[r2SCAN] hexagonal AlTi2C in #194, Ga atom occupying an Al lattice site (Ga_Al): QTAIM atomic charge q(Ga) = -1.14 e, μ(Ga) = 0 μ_B, defect relaxation volume = -0.8 Å^3, shortest Ga-Ti interatomic distance = 2.87 angstrom, shortest Ga-Al interatomic distance = 3.07 angstrom
[r²SCAN on r²SCAN+rVV10 geometries] clean (010) surface of β-Ga2O3, surface Ga atom (bonded to 3 O, and to Cl of the adsorbate; 0.1 Å below the adsorbate-free surface's top heavy atom; Ga-O 1.81 to 1.87 Å, Ga-adsorbate Cl 2.31 Å) beside reacted SiMe3Cl (split into C3H9Si (on O) and Cl (on Ga)), coverage 0.73 per nm² (remark: the surface is metastable, as it has a lower form; other products may be lower): atoms-in-molecules (AIM) charge on Ga in the ground state = 1.85 e, QTAIM charge of Ga in the presence of the core hole, including the hole's charge = 2.21 e
[r2SCAN] hexagonal titanium diboride (TiB2) in #191, vacancy-assisted Ga migration, on Ti's site, paired with a vacancy of Ti: Bader charge on Ga at the saddle point = 0.79 e, Ga magnetic moment at the saddle point = 0 μ_B, relaxation volume at the saddle point = 5.9 Å^3, d_min(Ga-B) at the TS = 2.21 angstrom, d_min(Ga-Ti) at the TS = 2.53 angstrom
[r2SCAN] wurtzite gallium(III) nitride, S-Sc pair (S_N–Sc_Ga), charge +1, atom: Ga with 3 N at 1.91 to 1.92 Å and 1 S at 2.25 Å, 2.3 Å from the defect: QTAIM atomic charge of Ga in the ground state = 1.55 e, Δq_Bader(Ga) relative to the pristine bulk = -0.06 e
[r²SCAN on r²SCAN+rVV10 geometries] bare (110) face of GaAs, surface Ga atom (bonded to 3 As, and to F of the adsorbate; 0.2 Å below the adsorbate-free surface's top heavy atom) beside reacted XeF2 (split into Xe (with no bond to the surface), F (on Ga) and F (on As)), coverage 0.74 per nm² (remark: other products may be lower): atoms-in-molecules (AIM) charge on Ga in the ground state = 1.07 e, QTAIM charge of Ga in the presence of the core hole, including the hole's charge = 1.09 e
[r2SCAN] α-aluminum oxide in #167, C-Ga pair (C_O–Ga_Al), charge +2, atom: Ga with 5 O at 1.92 to 2.12 Å and 1 C at 1.98 Å, part of the defect: QTAIM atomic charge of Ga in the ground state = 1.83 e
[r2SCAN] zinc-blende gallium(III) phosphide, O-O pair (O_P–O_P), charge +2, atom: Ga with 2 O at 1.98 Å and 2 P at 2.43 Å, 2.0 Å from the defect: QTAIM atomic charge of Ga in the ground state = 1.23 e, Δq_Bader(Ga) relative to the pristine bulk = 0.43 e
[r2SCAN] wurtzite AlN in P63mc, Ga on Al's site next to Li on Al's site, charge -2, atom: Ga with 4 N at 1.88 to 1.98 Å, part of the defect: QTAIM atomic charge of Ga in the ground state = 1.59 e